First-principles data

Crystal, System, Theory, Remark, Result
"SiO2/4H-SiC (polar faces, model 2)", Si atom (bonded to 3 C at 1.81 Å; 0.0 Å from the defect's centre; 1.1 Å into the 4H-SiC from the interface at the Si face (0001) of 4H-SiC) at a Si dangling bond (backed by three C) (charge +1; 1.1 Å into the 4H-SiC from the interface at the Si face (0001) of 4H-SiC) in a stack, HSE06 ΔSCF, atoms' shifts narrowly missed their lab check; one small model of the interface; the frozen core made Si's shifts 12% too large in test molecules, Si 2p binding energy shift with respect to the same atom without the defect 1.91 eV
HfO2-on-SiO2 dielectric stack on the (001) surface of silicon, "Si atom (bonded to 1 F at 1.60 Å, 1 O at 1.65 Å and 2 Si at 2.30 to 2.32 Å; bonded to the added F; 0.7 Å into the Si from the Si/SiO2 interface at the channel's upper face) at a Si dangling bond (backed by two Si and one O) with added F (charge 0; 0.2 Å into the Si from the Si/SiO2 interface at the channel's upper face) in a stack", r²SCAN ΔSCF on HSE06 geometries, atoms' shifts narrowly missed their lab check; one small model of the interface; the frozen core made Si's shifts 12% too large in test molecules, Si 2p CLS vs. the average BE inside defect-free Si 1.93 eV